First-principles data

Crystal & Symmetry & Case & Method & Result \\
\hline
Ge3 Sc2 Te6 & R3m & +2% biaxial strain in the (0001) plane, other dimensions held & rev-vdW-DF2 & mean distance to the nearest neighbour 2.860 Å; shortest distance from Ge to its first shell of neighbours 2.807 Å; longest distance from Ge to its first shell of neighbours 2.826 Å \\
InGa2Al3N6 & P3m1 & -2.4% biaxial strain in the (10-10) plane, other dimensions held & PBE & mean distance to the nearest neighbour 1.904 Å; shortest distance from Ga to its first shell of neighbours 1.940 Å; longest distance from Ga to its first shell of neighbours 1.949 Å \\
As2 Ga4 In1 P3 & R3m & +2% biaxial strain in the (10-10) plane, other dimensions held & PBEsol & mean distance to the nearest neighbour 2.419 Å; shortest distance from P to its first shell of neighbours 2.380 Å; longest distance from P to its first shell of neighbours 2.516 Å \\
Y2InGaO6 & P-6m2 & +3% biaxial strain in the (0001) plane, other dimensions held & PBEsol & mean distance to the nearest neighbour 2.093 Å; shortest distance from Y to its first shell of neighbours 2.324 Å; longest distance from Y to its first shell of neighbours 2.348 Å \\